Simulation summary

crystal & space group & system & functional & remark & result \\
\hline
monoclinic HfO2 & P21/c & N on O's site next to interstitial F, charge -1, spin 1/2, on the O site with 3 Hf at a mean 2.08 Å, about C1 symmetry, nucleus: Hf with 7 O at 2.04 to 2.25 Å, 4.37 Å from the atom with the most spin & HSE06 & this charge is never the stable one & Voronoi spin population of the atom 0.004 electrons; p-orbital spin population in the atom's PAW sphere 0.001 electrons; d-orbital spin population in the atom's PAW sphere 0.003 electrons \\
freestanding (011)-oriented ZrO2 thin film 6 cation layers thick, cut from the ferroelectric orthorhombic Pca2_1 phase & - & polar along c, added OH⁻/H⁺ ion pairs at 1 per 38 Å² cell, anion on the positive face and cation on the negative & r2SCAN on r2SCAN+rVV10 geometries & not checked against measurements & surface formation energy (mean of both faces, relative to the crystal and free H2O at 0 K) 1.13 J/m²; E_form from bulk monoclinic P21/c and free molecular H2O at 0 K 495.2 meV per cation; E(parent bulk) − E(monoclinic P21/c bulk) 50.0 meV per cation \\
gas-phase reaction Cu(acac)2 + H2O → Cu(OH)(acac) + Hacac & - & acac: acetylacetonato & ωB97M(2)//PBE0-D3(BJ) & not checked against measurements & reaction enthalpy change, ΔH_rxn (298 K) 105.8 kJ/mol \\
atomic O adsorbed on the clean RuO2(110) surface & - & coverage of 0.85 × 10¹⁴ cm⁻² & r2SCAN+rVV10 & may include a change of the slab's magnetic state; the slab's magnetism is unchecked; the slab's magnetism is probably much exaggerated & surface deformation energy 0.67 eV; interaction energy of the strained adsorbate and surface in the distortion/interaction analysis -4.55 eV; nonlocal dispersion contribution to the adsorption energy -0.11 eV; ΔZPVE upon adsorption 0.08 eV; highest harmonic vibrational frequency of the adsorbate 872 cm⁻¹ \\
single molybdenum adatom on Ta(110) whose surface layer is a quarter Pt & - & - & transition-state theory on RPBE with r2SCAN+rVV10's prefactor & not checked against measurements; the added element's arrangement is assumed & single-path hopping rate in the most favorable direction at 25 °C 3.4e-10 s⁻¹; single-path hopping rate in the most favorable direction at 100 °C 1e-05 s⁻¹; single-path hopping rate in the most favorable direction at 250 °C 1.4 s⁻¹; single-path hopping rate in the most favorable direction at 400 °C 930 s⁻¹ \\
antipolar o-Hf0.5Zr0.5O2 (Pbca) with 6.25% Al cation substitution compensated by 1.56% vacancies on the O sublattice & - & epitaxial constraint: polar phase (111), biaxial strain 0%, orientation of lowest energy for this phase, 1 SQS, Hf15Zr15Al2O63 & HSE06 on r2SCAN+rVV10 geometries & not checked against measurements & calculated energy gap (counting any defect levels) 5.34 eV \\
the gas-phase protolysis Ru(EtCp)2 + HCOOH → Ru(EtCp)(HCOO) + EtCpH & - & EtCpH: 1-ethylcyclopentadiene & ωB97X-D3(BJ) & - & d(Ru-C) for the reacting bond of reactant 1 2.16 angstrom; Ru–C Mayer bond order in the first reactant (reacting bond) 2.42; q_Hirshfeld(Ru) in the first reactant 0.30 e; H–O bond length (reacting bond, second reactant) 0.97 angstrom; Mayer bond order (MBO) of the reactive H–O bond in the second reactant 0.95 \\
hydroxylated α-cristobalite SiO2(101) (single silanols, 4.9 OH/nm²) & - & reaction O-H* + SiH3(NiPr2) → O-SiH2(NiPr2)* + H2 (first ligand exchange), cell area 1.63 nm² & rev-vdW-DF2//r2SCAN+rVV10 & r2SCAN+rVV10 missed its lab check on barriers & activation energy Ea measured from the adsorbed state 1.52 eV; ETS relative to the separated reactants 0.72 eV; reverse barrier height measured from the adsorbed product state 2.24 eV; overall energy barrier including desorption (largest rise from any state to a subsequent one) 1.52 eV \\
reaction MoCp(CO)2(NO)* → Mo(CO)2(NO)* + (Cp)* on Mo(110) precovered with 1.1 (Cp) per nm² & - & supercell area of 1.75 nm² & RPBE//rev-vdW-DF2 & DFT didn't follow the whole path; the clean surface's value is doubtful & ΔΔE_TS (covered − clean, each vs. gas phase) 0.21 eV \\
O-atom loss on electron ionization of gaseous ReO2F (products: ReOF⁺ + O + 2 e⁻) & - & - & B2GP-PLYP-D3(BJ)//ωB97X-D3(BJ) & not checked against measurements & thermochemical onset at 0 K 16.37 eV \\
CFCOH/Rh(211) & - & - & rev-vdW-DF2 & - & ΔZPVE on adsorption 0.06 eV; Bader charge on the adsorbate (net) -0.35 e; work function shift on adsorption at 1 adsorbate per 1.07 nm² 0.13 eV; highest harmonic wavenumber of the adsorbate 3536 cm⁻¹ \\
amorphous-phase In2O3 & - & In atom (bonded to 6 O at 2.12 to 2.26 Å), undefected host, quenched structure no. 4 & HSE06 on r2SCAN geometries & such values missed their lab check, which had only other elements; a learned potential made the glass & C_Q(¹¹⁵In) 164 MHz \\
bare Cu(111) & - & HfCl4 adsorbed on a full inhibitor layer of butylphosphonic acid (bound by BuPO3H2 → PC4H10O3* + ½ H2; 5.4 per nm²), 1.48 nm² cell & optB88-vdW//r2SCAN+rVV10 & not checked against measurements & energy of molecular adsorption, with negative values meaning bound -0.43 eV \\
anatase TiO2 & I41/amd & vacancy of Ti, charge 0, spin 1, about C1 symmetry, nucleus: Ti with 6 O at 1.77 to 2.47 Å, 3.36 Å from the atom with the most spin & HSE06 & the state is in doubt & principal titanium-47 hyperfine parameter closest to zero 0.45 MHz; principal titanium-47 hyperfine parameter of intermediate magnitude 0.47 MHz; ⁴⁷Ti hyperfine matrix eigenvalue with the largest absolute value -0.85 MHz; core-polarization contribution to the ⁴⁷Ti isotropic hyperfine coupling 0.01 MHz \\
wurtzite AlN & - & H interstitial defect complexed with a H interstitial defect (H_i–H_i), charge -1, spin 1/2, about C3v symmetry, nucleus: Al with 4 N at 1.88 to 1.89 Å, 3.83 Å from the atom with the most spin, mean of 3 alike & HSE06 & this charge is never the stable one & quadrupole coupling constant CQ(²⁷Al) 0.60 MHz; Voronoi spin population of the atom 0.003 electrons; p-orbital spin population in the atom's PAW sphere 0.001 electrons; d-orbital spin population in the atom's PAW sphere 0.001 electrons \\
O-vacancy defect near the interface of an amorphous Al2O3 film on amorphous InGaZnO4 & - & site in the amorphous Al2O3 film, 1.4 Å off interface 2, CN = 3 (Al) & r2SCAN & one site in one model; one charge is only metastable; a nearby site is lower; a lower state of another sort isn't counted; not converged with the cell's size; a lower structure may be missing; the same calculation in HSE06 missed its lab check & Et − Ev (+2/+1), a-InGaZnO4 3.53 eV; Et − Ev (+2/0), a-InGaZnO4 2.63 eV \\